Simulation summary

[DFT (r2SCAN)] Ti5Te4 (I4/m), at 1 GPa (remark: doubtful: the average over energy may be far from the value at the Fermi level itself, and can even change the other way): electronic density of states near the Fermi level (within about 0.2 eV) = 0.710 states/eV per atom
[r²SCAN+rVV10+SOC] Y2Cr2C3 (C2/m), -1% biaxial strain in the (001) plane: electronic density of states near the Fermi level (within about 0.2 eV) = 0.606 states/eV per atom
[DFT (PBEsol)] Al4CuRu (No. 123), +2.25% biaxial strain parallel to (001): electronic density of states near the Fermi level (within about 0.2 eV) = 0.444 states/eV per atom, average in-plane stress (tensile positive) = 3.689 GPa
[DFT (PBEsol)] Zn2HfSiO6 (R3): electron effective mass = 0.36 m0
[PBEsol+DMFT] ZnFe3 (No. 139): largest paramagnetic-state d-shell local moment at long times = 1.969 μB, largest instantaneous d-electron local moment = 2.391 μB
[MACE-MPA-0 (machine-learned potential)] Pt2SnGeSe2 (P21), -4.5% biaxial strain in the (001) plane: atomic volume = 19.1 A^3/atom
[DFT (PBEsol)] MnAuSe4 (P2/m), spins 120° spiral: ⟨d_NN⟩ = 2.431 Å
[hybrid DFT (HSE06)] LaMoSbO6 (P312): computed minimum vertical band gap = 1.565 eV
[DFT (r2SCAN)] SnTi2 (No. 194), -1.2% biaxial strain parallel to (10-10): electronic density of states near the Fermi level (within about 0.2 eV) = 0.460 states/eV per atom, strain energy per atom = 4.086 meV per atom, average in-plane stress (tensile positive) = -3.052 GPa
[PET-OMat-S+D3(BJ) (machine-learned potential)] ZnCd5S5Se (No. 8): atomic volume = 24.7 A^3/atom
[hybrid DFT (HSE06)] BeAs2 (No. 15), +0.8% biaxial strain parallel to (001): atomic volume = 18.9 A^3/atom
[OFR2] TiNb2AlC2 (P63/mmc), +3.38% shear strain between [1-100] and [0001]: electronic density of states near the Fermi level (within about 0.4 eV) = 0.307 states/eV per atom
[DFT (PBEsol)] ordered Hf0.8Zr0.2Ir (No. 123): atomic volume = 17.0 A^3/atom
[DFT (LDA)] Cu2HgSnSSe3 (Cm) (remark: doubtful: it includes the strain energy of another functional's geometry): ΔE_f = -0.28 eV per atom
[OFR2] TaCs4Sb3N8 (No. 81) (remark: doubtful): electron effective mass = 0.80 m0
[vdW-DF-cx] Zn4Fe3Mn2 (No. 164), at 12 gigapascals: computed electronic band gap = 0.00 eV
[SevenNet-0 (machine-learned potential)] PtGe4 (No. 152): atomic volume = 18.6 A^3/atom
[rev-vdW-DF2] VZrS2Se2 (No. 164): atomic volume = 21.2 A^3/atom
[DFT (PBEsol)] RhIrV2 (No. 65), [100], [001] shear strain component = +3.6%: electronic density of states near the Fermi level (within about 0.2 eV) = 0.759 states/eV per atom, strain energy per atom = 4.196 meV per atom, shear stress = 2.829 GPa
[r²SCANh] Mg3Zn3Se4Te2 (P3m1): computed minimum vertical band gap = 1.826 eV
[rev-vdW-DF2] NbMo2Se4Te2 (P-6m2), +1.6% uniaxial strain along [11-20], other dimensions held: electronic density of states near the Fermi level (within about 0.2 eV) = 0.466 states/eV per atom, spin polarisation near the Fermi level = -1.17 %, largest on-site spin moment = 0.177 μB, strain energy per atom = 1.557 meV per atom, uniaxial tensile stress (negative in compression) = 1.330 GPa
[DFT (r2SCAN)] Ag3Pt (No. 221): atomic volume = 16.7 A^3/atom
[GLLB-SC] SrO2 (C2/c) (remark: doubtful: the differences between the cells may be largely numerical noise or rounding): harmonic mean of the directional hole effective masses = 2.108 m0
[r²SCAN+rVV10] GaB2N2As (No. 42), cell parameters taken from AlB2N2As: ⟨d_NN⟩ = 1.613 Å, average nearest-neighbor distance at the 2-coordinate Ga site = 1.937 Å